Calculated properties

* clean Si(001)-(2×1) surface, band of the P-H stretch of PH2 bonded to Si (2 modes per cell) at the reacting site after the step PH3(g) → PH2* + H* (at the two atoms of one dimer (bare Si and bare Si)), 2.4 nm² supercell: r²SCAN+rVV10 (remark: the product may have lower forms) harmonic wavenumber (intensity-weighted mean) 2355 cm-1, anharmonic wavenumber (Morse estimate) 2262 cm-1, harmonic wavenumber with D in place of H 1692 cm-1
* alpha-quartz silica (P3₂21, no. 154), Cu-B pair (Cuᵢ–B_Si), charge +1, C1 symmetry, local vibrational mode: the 3rd highest of 3, in a phonon gap: PBEsol at r²SCAN's lattice (remark: its lab check passed, but had no case like this) harmonic wavenumber 918 cm-1